Simulation summary

With hybrid DFT (HSE06), we obtain for orthorhombic Ge₄Se (Immm, #71) a calculated minimum direct band gap of 0.37 eV, a D_calc of 4.85 g/cm3 and a decomposition energy ΔE_d (compound minus competing phases) of 29 meV per atom.